{"compound": "Mn3FeCo2Ni6", "space_group": "Pmm2", "system": "+1% (001) biaxial strain", "method": "DFT (PBEsol)", "total magnetic moment per atom [μB/atom]": 1.34}
{"compound": "CrPtF6", "space_group": "P-1", "method": "HISS", "total magnetic moment per atom [μB/atom]": 0.25}
{"compound": "hcp Co", "space_group": "P63/mmc", "measured": "saturation moment per atom = 1.8 μB (saturation magnetization)", "method": "DFT (PBEsol)", "total magnetic moment per atom [μB/atom]": 1.57}
{"compound": "PuGa2", "space_group": "P6/mmm", "method": "WC", "total magnetic moment per atom [μB/atom]": 1.85}
{"compound": "AlCo2Cu5", "space_group": "C2/m", "method": "r2SCAN meta-GGA", "total magnetic moment per atom [μB/atom]": 0.41}
{"compound": "La3Fe2Ge4", "space_group": "C2/m", "system": "applied [100]–[010] shear of +2.4%", "method": "DFT (PBEsol)", "total magnetic moment per atom [μB/atom]": 0.08}
{"compound": "GdHO2", "space_group": "P2_1/m", "method": "DFT (PBEsol)", "total magnetic moment per atom [μB/atom]": 1.75}
{"compound": "ScMnPt2", "space_group": "P4/mmm", "method": "DFT-LDA", "total magnetic moment per atom [μB/atom]": 0.97}
{"compound": "Hf2FeSi", "space_group": "Cmcm", "method": "DFT (PBEsol)", "total magnetic moment per atom [μB/atom]": 0.09}
{"compound": "Sc2V2O7", "space_group": "C2/m", "system": "opposite spins on successive (110) layers", "method": "SOGGA", "total magnetic moment per atom [μB/atom]": 0.00}
{"compound": "Sr5MoCr4O15", "space_group": "P1", "method": "PBE+U", "total magnetic moment per atom [μB/atom]": 0.00}
{"compound": "YHfCoGe2", "space_group": "I-4m2", "method": "DFT-LDA", "total magnetic moment per atom [μB/atom]": 0.00}
{"compound": "Mn2Pd4InBi", "space_group": "R-3m", "method": "r2SCAN meta-GGA", "total magnetic moment per atom [μB/atom]": 1.14}
{"compound": "MgNi2O3", "space_group": "Immm", "method": "r2SCAN meta-GGA", "total magnetic moment per atom [μB/atom]": 0.67}
{"compound": "TiV2Mn", "space_group": "Fm-3m", "system": "lattice fixed to that of TiV2Mo", "method": "LAK", "remark": "doubtful", "total magnetic moment per atom [μB/atom]": 0.75}
{"compound": "Ti2Co3Al", "space_group": "P4/mmm", "method": "DFT-LDA", "total magnetic moment per atom [μB/atom]": 0.17}
{"compound": "ZnAg2Mn2O6", "space_group": "R-3", "method": "rSCAN", "total magnetic moment per atom [μB/atom]": 0.55}
{"compound": "Fe2Au5Si", "space_group": "Pbam", "system": "lattice fixed to that of Fe2Rh5Si", "method": "HSE06 hybrid DFT", "total magnetic moment per atom [μB/atom]": 0.77}
{"compound": "Co2AgNi5", "space_group": "P2", "system": "-0.75% (001) biaxial strain", "method": "r2SCAN meta-GGA", "total magnetic moment per atom [μB/atom]": 0.88}
{"compound": "MnCu3", "space_group": "Pm-3m", "method": "DFT (PBEsol)", "remark": "not the ground state", "total magnetic moment per atom [μB/atom]": 0.97}
{"compound": "Re4Fe2PtNi3", "space_group": "P4mm", "system": "lattice fixed to that of Mn4Fe2PtNi3", "method": "DFT (PBEsol)", "total magnetic moment per atom [μB/atom]": 0.42}
{"compound": "CrMnSb2O8", "space_group": "Cmmm", "system": "applied [010]–[100] shear of +2.25%", "method": "DFT (PBEsol)", "total magnetic moment per atom [μB/atom]": 0.56}
{"compound": "OsPt4Ni3", "space_group": "I4/mmm", "method": "r2SCAN+rVV10", "total magnetic moment per atom [μB/atom]": 0.49}
{"compound": "AmNTe", "space_group": "P4/nmm", "method": "HSE06+D3(BJ)", "total magnetic moment per atom [μB/atom]": 1.43}